r²SCAN run on RhCo2Ni (space group P3m1) finished: net spin moment = 1.26 μB/atom
r²SCAN run on orthorhombic ordered ZnS0.8Se0.2 (space group Imm2) finished: cell volume per atom = 20.1 A^3/atom